First-principles data

r2SCAN run on HfCu2BaS4 (space group No. 23) finished: VB1–VB2 splitting = 1.19 eV
r2SCAN run on kappa-Mo4Zr9P finished: zirconium 4d occupation number per atom = 3.0, EF-referenced center of mass of the occupied Zr 4d partial DOS = -1.65 eV, molybdenum 4d occupation number per atom = 5.3, EF-referenced center of mass of the occupied Mo 4d partial DOS = -2.08 eV, phosphorus 3p occupation number per atom = 3.9, EF-referenced center of mass of the occupied P 3p partial DOS = -4.17 eV